With r2SCAN-L, we obtain for Hg<sub>In</sub> in InFeF<sub>3</sub> [Pm-3m] (1 out of 8) (remark: doubtful: it includes the strain energy of another functional's geometry) an energy of substitution of -0.13 eV. With HSE06, we obtain for Sc2TiAs3 [I4/mmm] an electronic DOS in a window of about ±0.2 eV centered on the Fermi energy of 0.281 states/eV per atom. With r2SCAN, we obtain for As<sub>S</sub> (5-fold site) in SrYCuS<sub>3</sub> [Cmcm] (1 out of 18) a length of lattice vector a of 3.942 Å, a b lattice parameter of 13.02 Å, a lattice constant c of 10.27 Å, a mean dopant–nearest-neighbour distance of 2.389 Å and a relative variation of the volume per atom of 0.763 %. With HSE06, we obtain for CaO<sub>2</sub>(0 1 0) [C2/c] (5.3 Å slab) a γ<sub>surf</sub> of 1.42 J m-2.